DFT results

compound & case & theory & remark & partial charge of the attacked carbon from Bader analysis [e] & Bader net atomic charge of the double bond's other C [e] & Bader effective charge of the Cl atom originating from the molecule [e] & Bader charge q(H) of the transferred atom [e] \\
\hline
amorphous carbon hydrogenated to 36 at.% H (model composition C96H54) & reaction C=C + HCl → C(Cl)-CH of one molecule with one C=C bond, at one 1.37 Å bond picked for a low product, with the attacked C bonded to 1 H and 2 C, and the double bond's other C to 3 C at angles of 108° and 127° to the bond, at the transition state & r2SCAN+rVV10 & the glass is a bond-switching model; the highest of 2 saddles & 0.05 & -0.16 & -0.58 & 0.20 \\